DFT results

According to DFT (PBE), the (100) surface of alpha-PbO2 [Pbcn] (7.6 Å film) has an ionization energy of 7.55 eV. According to HSE06@PBE, the (010) surface of Ga3AlAs2P2 [Cm] (7.9 Å film) has an ionization energy of 5.66 eV. At the HSE06@PBE level, an ordered Mg0.5Zn0.5O(11-20) slab [P3m1] (9.8 Å film) shows an ionization energy of 7.23 eV. At the HSE06@PBE level, the (001) surface of NaH [Fm-3m] (12.0 Å film) shows an ionization energy of 4.91 eV.